Calculated properties

Cl* on Ni(111)
functional: rev-vdW-DF2
shortest bond from adsorbate Cl to surface Ni: 2.27 Å

Ga/F co-substituted tetragonal ZrO$_{2}$ of space group P42/nmc, with Ga on 3.12% of cation sites and F on 1.56% of anion sites, zero pressure, one Zr$_{31}$GaO$_{63}$F SQS
functional: DFT-HSE06
remark: not checked against measurements
mean optical permittivity: 4.67

bare TiN(100), bis(ethylcyclopentadienyl)ruthenium adsorbed on a full inhibitor layer of ethanol (bound by EtOH → C2H5O* + ½ H2; 6.7 per nm²), less one molecule per cell,, 1.78 nm² cell
functional: transition-state theory on rev-vdW-DF2//r2SCAN+rVV10
remark: not checked against measurements; its electronic state is in doubt; with estimated vibrations
log10 of the rate constant of molecular desorption in s⁻¹ (150 °C): 12.1

NiSi in Pnma, free-standing (001) slab, 3.06 nm thick,, 44-atomic-layer slab, Si-terminated on both sides, unrelaxed spacing of 0.59 Å to the subsurface Ni layer
functional: RPBE on rescaled r2SCAN geometries
remark: not checked against measurements
excess energy over the bulk crystal (0 K): 0.083 eV/atom
excess energy per nominal surface area (0 K): 1.67 J/m²

Mo(111) with adsorbed CH$_{3}$C
functional: r2SCAN+rVV10//rev-vdW-DF2
remark: the same calculation in rev-vdW-DF2 missed its lab check
formation energy (against CH4(g) and H2(g)): 1.23 eV

a-InGaZnO (In:Ga:Zn = 2:2:1), Zn atom (bonded to 4 O; 3.21 Å from the defect) at interstitial H (charge -1; as H on metal; nearest metals In at 1.7 Å, Ga at 2.5 Å, Ga at 2.6 Å, Zn at 3.2 Å and Ga at 3.3 Å)
functional: DFT-r2SCAN
remark: such values missed their lab check; a learned potential made the glass; usually not the lowest form at this charge; includes a lasting rearrangement of the glass
quadrupole coupling C_Q of ⁶⁷Zn: 25.9 MHz
field-gradient asymmetry η: 0.09

Si-I, defect pair of a substitutional zinc impurity and interstitial hydrogen ($\mathrm{Zn_{Si}}$–$\mathrm{H_{i}}$), M$_{tot}$ = 1 μ_B at q = 0, M$_{tot}$ = 0 μ_B at q = -1
functional: HSE06 + one-dimensional multiphonon theory
remark: from an extrapolated curve; other routes probably dominate; such values missed their lab check badly, and real capture can be far faster
direct multiphonon capture cross-section at 300 K (electron capture at charge 0): 2.1e-23 cm²
direct multiphonon capture cross-section at 450 K (electron capture at charge 0): 1.3e-21 cm²
direct multiphonon capture coefficient at 300 K (electron capture at charge 0): 4.3e-16 cm³/s
activation energy of the capture cross-section near 300 K (electron capture at charge 0): 0.26 eV

C on Se's site in free-standing monolayer GaSe
functional: dielectric-dependent range-separated hybrid r2SCAN
remark: the defect holds the carrier little better than the perfect sheet does; such values missed their lab check
transition level above valence band (+2/+1): -0.06 eV
transition level below conduction band (+2/+1): 3.80 eV
transition level relative to the vacuum level (+2/+1): -6.85 eV
transition level above valence band (-1/-2): 3.80 eV
transition level below conduction band (-1/-2): -0.06 eV
transition level relative to the vacuum level (-1/-2): -3.00 eV

gas-phase dissociation BMe2(OAc) → BMe2 + OAc
functional: CCSD(T)//ωB97X-D3(BJ)
remark: not checked against measurements
bond dissociation energy at 0 K: 5.78 eV

SiClI$_{3}$(ads) → SiI$_{3}$(ads) + Cl(ads) on Si-terminated PtSi(011) (axes b < a < c)
functional: harmonic transition-state theory on optB88-vdW//rev-vdW-DF2
remark: the same calculation in rev-vdW-DF2 missed its lab check on barriers; a pose with a barely broken bond is lower; the path may rise further; it probably has a faster way to split; only an estimate, as no saddle converged
log10 of the forward rate constant in s⁻¹ (200 °C): 12.2
log10 of the forward rate constant in s⁻¹ (300 °C): 12.3
log10 of the forward rate constant in s⁻¹ (400 °C): 12.4
log10 of the backward rate constant in s⁻¹ (300 °C, per site at unit coverages): -1.2

a-Si$_{3}$N$_{4}$ with 4.3 NH$_{2}$/nm² and 4.3 NH/nm², reaction [C2H3O2]* + RuCpEt(CO)2 → [C2H3O2]Ru(C5H5)Et(CO)* + CO (RuCpEt(CO)2 = dicarbonyl(cyclopentadienyl)(ethyl)ruthenium) at a full inhibitor layer of acetic acid (bound by AcOH + NH2* → C2H3O2* + NH3; 4.3 per nm²), less one molecule per cell,, simulation cell cross-section 1.16 nm²
functional: HSE06-D3(BJ)//r2SCAN+rVV10
remark: not checked against measurements; an unconfirmed saddle; its edge-sharing tetrahedra may be unusually reactive; one patch of a glass that a learned potential made; the slab has a lower form
transition-state energy (relative to the separated reactants): 1.90 eV
activation barrier (from the adsorbed state): 2.75 eV

baddeleyite-type HfO$_{2}$, substitutional nitrogen impurity at the oxygen site ($\mathrm{N_{O}}$), charge 0, spin 1/2, on the O site with 3 Hf at a mean 2.08 Å, about C1 symmetry, nucleus: O with 3 Hf at 2.03 to 2.15 Å, 2.78 Å from the atom with the most spin
functional: DFT-HSE06
remark: this charge is never the stable one
net p spin on the atom (in its PAW sphere): 0.027 electrons

amorphous InGaZnO4 of low density (5.53 g/cm³), Ga atom (bonded to 4 O; 3.88 Å from the defect) at an O vacancy holding two H (charge 0; as two H on metals; the missing O was bonded to 2 In and 2 Zn; nearest metals In at 2.0 Å, Zn at 2.2 Å, In at 2.3 Å, Zn at 2.5 Å and Zn at 3.5 Å)
functional: LAK on r2SCAN geometries
remark: such values missed their lab check; a learned potential made the glass; the sign means little, as η is near 1
quadrupole coupling C_Q of ⁷¹Ga: -14.4 MHz

TiCl4 adsorbed on chlorinated α-Al2O3(0001), with 5.1 terminal Cl and 5.1 bridging OH per nm², not dissociated, surface concentration 0.73E14 cm-2
functional: ωB97M-V//r2SCAN+rVV10
remark: not checked against measurements
adsorption energy (negative if bound): -0.28 eV

the aqueous cleavage of the Si-N bond of SiCl(OH)2-NHSiH3 (a cluster model of nitride with leftover Cl) by H3PO4, 3 further explicit waters, etchant at 1 mol/L, associative path
functional: ωB97M-V/SMD//B3LYP-D4
remark: this method missed its lab check
Gibbs energy of the reactant complex relative to the separated reactants (25 °C): 19.5 kJ/mol
Gibbs energy of the first transition state relative to the separated reactants (Si-O forms, 25 °C): 38.6 kJ/mol
Gibbs energy of the first intermediate relative to the separated reactants (adduct, 25 °C): 15.6 kJ/mol
Gibbs energy of the second transition state relative to the separated reactants (2 H transfers, 25 °C): 27.3 kJ/mol
Gibbs energy of the second intermediate relative to the separated reactants (adduct, 25 °C): 2.9 kJ/mol
Gibbs energy of the third transition state relative to the separated reactants (Si-N breaks, 25 °C): 21.1 kJ/mol

conversion of adsorbed CHCHCHCHC and adsorbed oxygen into adsorbed CCHCHCHC and adsorbed OH on Rh(111)
functional: optB88-vdW//rev-vdW-DF2
remark: not checked against measurements
reaction energy (each species adsorbed separately): 0.05 eV

gaseous hmds, name: bis(trimethylsilyl)aminyl radical
functional: B2GP-PLYP-D3(BJ)//ωB97X-D3(BJ)
remark: not checked against measurements
vertical ionization energy: 8.63 eV
adiabatic ionization energy (the cation is rearranged): 5.53 eV
vertical electron affinity: 2.04 eV
anion vertical detachment energy: 3.14 eV

gas-phase reaction GaH2(NiPr2) → GaH3 + iPrN=CMe2
functional: transition-state theory on ωB97M(2)//PBE0-D3(BJ)
remark: not checked against measurements
log10 of the high-pressure rate constant in s⁻¹ (200 °C): -2.0
log10 of the high-pressure rate constant in s⁻¹ (300 °C): 0.7
log10 of the high-pressure rate constant in s⁻¹ (400 °C): 2.6

gas-phase protolysis Ir(acac)(CO)2 + H2O2 → Ir(OOH)(CO)2 + Hacac, Hacac: acetylacetone (enol), acac: acetylacetonate
functional: PW6B95-D3(BJ)//ωB97X-D3(BJ)
remark: the same calculation in ωB97M-V missed its lab check on transition metals' reaction enthalpies
reaction enthalpy at 298 K: 100.6 kJ/mol

amorphous SiO2 with 4.1 OH per nm², reaction O-H* + SiH(NMe2)3 → O-SiH(NMe2)2* + HNMe2 (SiH(NMe2)3 = tris(dimethylamino)silane) at a full inhibitor layer of (dimethylamino)trimethylsilane (bound by SiMe3(NMe2) + H* → SiC3H9* + C2H7N; 2.8 per nm²), 1.45 nm² cell
functional: ωB97M-V//r2SCAN+rVV10
remark: not checked against measurements; a higher saddle may lie on the way; an unconfirmed saddle; one patch of a glass that a learned potential made; the slab has a lower form
transition-state energy (relative to the separated reactants): 1.25 eV
activation barrier (from the adsorbed state): 1.98 eV
shift of the transition-state energy by the inhibitor (inhibited less uninhibited surface, each at its best site): 1.93 eV

Al(hfac)(CH3)2 adsorbed on Ru(0001), hfac: hexafluoroacetylacetonate
functional: rev-vdW-DF2
remark: some starts fell apart, so it may be short-lived
shortest bond from adsorbate C to surface Ru: 2.15 Å
shortest bond from adsorbate H to surface Ru: 1.99 Å
shortest bond from adsorbate O to surface Ru: 2.13 Å
longest Al-C bond length within the adsorbate: 2.02 Å
C-H bond length within the adsorbate: 1.14 Å
longest Al-O bond length within the adsorbate: 1.85 Å

gaseous SiF2(SH), name: difluoro(sulfanyl)silicon
functional: B2GP-PLYP-D3(BJ)//ωB97X-D3(BJ)
remark: not checked against measurements
vertical ionization energy: 9.21 eV
adiabatic ionization energy: 7.88 eV
vertical electron affinity: 1.42 eV
adiabatic electron affinity: 2.25 eV
anion vertical detachment energy: 2.93 eV

self-standing TiO$_{2}$(001) film of 6 cationic layers derived from the bulk brookite structure, Miller indices based on a 9.2 × 5.4 × 5.1 Å unit cell, relaxed in-plane lattice constants, areas taken before relaxation, unpassivated
functional: one-shot HSE06 on r2SCAN+rVV10 orbitals and geometries
remark: not checked against measurements; these methods wrongly put other TiO2 phases below rutile
energy relative to the bulk rutile (P42/mnm) phase: 199.5 meV per cation
energy of the crystal that it was cut from relative to the bulk rutile (P42/mnm) phase: -42.7 meV per cation

Ge in Fd-3m, He interstitial at the (111) ISF, net charge 0, measured from its minimum-energy position in the bulk
functional: PBEsol on rescaled r2SCAN geometries (VASP)
remark: not checked against measurements
site energy (1.7 Å from the fault's middle, beside 6 Ge): -0.239 eV